[DFT-r2SCAN] BaYSi2 (space group #63): electrons per atom (filled shells, Ba 5p) = 6.0, band centre from the Fermi level (filled shells, Ba 5p) = -14.05 eV, electrons per atom (filled shells, Y 4d) = 2.2, band centre from the Fermi level (filled shells, Y 4d) = -2.28 eV, electrons per atom (filled shells, Si 3p) = 3.2, band centre from the Fermi level (filled shells, Si 3p) = -3.03 eV
[DFT-r2SCAN] PdGe14Si17 (space group Pm): electrons per atom (filled shells, Pd 4d) = 9.2, band centre from the Fermi level (filled shells, Pd 4d) = -3.93 eV, electrons per atom (filled shells, Ge 4s) = 1.3, band centre from the Fermi level (filled shells, Ge 4s) = -9.38 eV, electrons per atom (filled shells, Ge 4p) = 2.7, band centre from the Fermi level (filled shells, Ge 4p) = -3.76 eV
[r2SCAN+rVV10] NaOH·4H2O (space group #19): electrons per atom (filled shells, O 2p) = 5.1, band centre from the valence band top (filled shells, O 2p) = -2.70 eV, electrons per atom (filled shells, H 1s) = 0.4, band centre from the valence band top (filled shells, H 1s) = -5.98 eV
[DFT-r2SCAN] Zr5Sn3Sb (space group #193): electrons per atom (filled shells, Sb 5s) = 1.5, band centre from the Fermi level (filled shells, Sb 5s) = -10.51 eV, electrons per atom (filled shells, Sb 5p) = 3.4, band centre from the Fermi level (filled shells, Sb 5p) = -3.93 eV
[DFT-r2SCAN] CsCl-type IrGa (space group Pm-3m): electrons per atom (filled shells, Ir 5d) = 8.1, band centre from the Fermi level (filled shells, Ir 5d) = -3.83 eV, electrons per atom (filled shells, Ga 4s) = 1.0, band centre from the Fermi level (filled shells, Ga 4s) = -8.88 eV, electrons per atom (filled shells, Ga 4p) = 2.1, band centre from the Fermi level (filled shells, Ga 4p) = -5.80 eV
[DFT-r2SCAN] Cr2CAs (space group P63/mmc): electrons per atom (filled shells, Cr 3d) = 5.0, band centre from the Fermi level (filled shells, Cr 3d) = -2.54 eV, electrons per atom (filled shells, C 2p) = 3.4, band centre from the Fermi level (filled shells, C 2p) = -4.13 eV, electrons per atom (filled shells, As 4s) = 1.6, band centre from the Fermi level (filled shells, As 4s) = -11.52 eV
[DFT-r2SCAN] Ba3Au2In (space group P4/mmm): electrons per atom (filled shells, Ba 5p) = 6.0, band centre from the Fermi level (filled shells, Ba 5p) = -14.20 eV, electrons per atom (filled shells, Au 5d) = 9.9, band centre from the Fermi level (filled shells, Au 5d) = -4.48 eV, electrons per atom (filled shells, In 5s) = 1.7, band centre from the Fermi level (filled shells, In 5s) = -4.91 eV
[DFT-r2SCAN] CaCuTi(PO4)3 (space group #161): electrons per atom (filled shells, O 2p) = 5.0, band centre from the valence band top (filled shells, O 2p) = -3.08 eV
[r2SCAN+rVV10] Na2UPuTe4 (space group #10): electrons per atom (filled shells, U 6d) = 2.1, electrons per atom (filled shells, U 5f) = 3.1, band centre from the Fermi level (filled shells, U 5f) = -0.62 eV, electrons per atom (filled shells, Pu 6d) = 2.0, electrons per atom (filled shells, Pu 5f) = 5.5, band centre from the Fermi level (filled shells, Pu 5f) = -1.16 eV
[DFT-r2SCAN] Ba2Ga3Al4Ge (space group #115): electrons per atom (filled shells, Ba 5p) = 5.9, band centre from the Fermi level (filled shells, Ba 5p) = -13.76 eV, electrons per atom (filled shells, Ga 4s) = 1.1, band centre from the Fermi level (filled shells, Ga 4s) = -6.58 eV, electrons per atom (filled shells, Ga 4p) = 2.5, band centre from the Fermi level (filled shells, Ga 4p) = -2.84 eV
[DFT-r2SCAN] LaCdSnH (space group #129): electrons per atom (filled shells, Sn 5s) = 1.5, band centre from the Fermi level (filled shells, Sn 5s) = -7.87 eV, electrons per atom (filled shells, Sn 5p) = 3.4, band centre from the Fermi level (filled shells, Sn 5p) = -2.71 eV, electrons per atom (filled shells, H 1s) = 1.1, band centre from the Fermi level (filled shells, H 1s) = -4.77 eV
[DFT-r2SCAN] ZrRhSn (space group #190): electrons per atom (filled shells, Sn 5p) = 2.9, band centre from the Fermi level (filled shells, Sn 5p) = -3.42 eV
[DFT-r2SCAN] antiperovskite La3SnC: electrons per atom (filled shells, La 5d) = 2.0, electrons per atom (filled shells, La 4f) = 0.2, band centre from the Fermi level (filled shells, La 4f) = -1.46 eV, electrons per atom (filled shells, Sn 5s) = 1.4, band centre from the Fermi level (filled shells, Sn 5s) = -7.05 eV, electrons per atom (filled shells, Sn 5p) = 3.1
[DFT-r2SCAN] SrPt(PO4)2 (space group #12): electrons per atom (filled shells, Pt 5d) = 7.6, band centre from the valence band top (filled shells, Pt 5d) = -3.87 eV, electrons per atom (filled shells, P 3p) = 1.1, band centre from the valence band top (filled shells, P 3p) = -5.84 eV, electrons per atom (filled shells, O 2p) = 5.0, band centre from the valence band top (filled shells, O 2p) = -3.77 eV
[DFT-r2SCAN] ScTiCu4ZnAl (space group #123): electrons per atom (filled shells, Zn 3d) = 10, band centre from the Fermi level (filled shells, Zn 3d) = -7.31 eV, electrons per atom (filled shells, Al 3p) = 2.9, band centre from the Fermi level (filled shells, Al 3p) = -3.00 eV
[DFT-r2SCAN] TlAlSi3O8 (space group #2): electrons per atom (filled shells, Tl 6s) = 1.9, band centre from the valence band top (filled shells, Tl 6s) = -1.85 eV, electrons per atom (filled shells, Tl 6p) = 0.4, band centre from the valence band top (filled shells, Tl 6p) = -2.30 eV, electrons per atom (filled shells, Al 3p) = 0.7, band centre from the valence band top (filled shells, Al 3p) = -3.53 eV